Simulation summary

Task: estimate the r²SCAN with HSE06 band edges result for a Na-site vacancy (V$_{Na}$) in moskvinite KNa$_2$YSi$_6$O$_{15}$ (remark: further charges may be stable).
Answer: zero-phonon line (ZPL) for electron capture at q = 0 4.83 eV, E$_{rel}$ (e⁻ capture at q = 0) 1.53 eV, avg. phonon energy (e⁻ capture at q = 0) 81 meV, lower-bound Huang-Rhys factor for capture of an electron by the defect with charge 0 18.8, classical barrier for nonradiative electron capture in the 0 charge state 1.78 eV and emission peak energy for radiative electron capture in charge state 0 3.30 eV

Q: What does r²SCAN+rVV10 with HSE06 band edges give for a Ca-site vacancy (V$_{Ca}$) in Ba$_2$CaTe$_3$ (space group P$\bar{3}$m1)?
A: The zero-phonon line (ZPL) for electron capture at q = +2 is 1.31 eV, the E$_{rel}$ (e⁻ capture at q = +2) is 0.68 eV, the avg. phonon energy (e⁻ capture at q = +2) is 10 meV, the lower-bound Huang-Rhys factor for capture of an electron by the defect with charge +2 is 65.9, the classical barrier for nonradiative electron capture in the +2 charge state is 0.14 eV and the emission peak energy for radiative electron capture in charge state +2 is 0.63 eV.